Computed values

Au3Pt (P4/mmm)
functional: optB86b-vdW+SOC
calculated band gap: 0.00 eV